DFT results

With r2SCAN meta-GGA, we obtain for LaY2C6 [C2/m] a calculated density of 4.80 g/cm3, an E_hull (compound itself excluded from the hull) of 40 meV per atom, a cohesive energy of 6.77 eV atom⁻¹ and a density of states at the Fermi level of 0.28 per eV per atom.